Calculated properties

crystal & system & theory & remark & result \\
\hline
OH-terminated α-cristobalite SiO$_{2}$(101) with 4.9 single Si-OH groups per nm² & gain peak (mostly the C-H stretch of CH bonded to two C and Hf; the lower in wavenumber of 2 such) in the infrared difference spectrum (after less before, reacting groups only, field normal to the surface, 20 cm-1 line width) of the step O-H* + HfCp2Cl2 → O-Hf(C5H5)2Cl* + HCl, 1.6 nm² surface cell & r2SCAN+rVV10 & such values missed their lab check in r2SCAN+rVV10; the product may have lower forms & ω$_{harm}$ 3209 1/cm \\
hydroxylated m-HfO$_{2}$($\bar{1}$11) with 2.3 terminal and 2.3 bridging OH groups per nm² & band of the O-H stretch of hydrogen-bonded OH bonded to two Hf (2 modes per cell) at the reacting site before the step O-H* + Si2Cl6 → O-Si(SiCl3)Cl2* + HCl (SiCl3 = trichlorosilyl), 1.3 nm² surface cell & DFT (PBEsol) & such values missed their lab check in r2SCAN+rVV10 & intensity-weighted mean harmonic frequency 2684 1/cm \\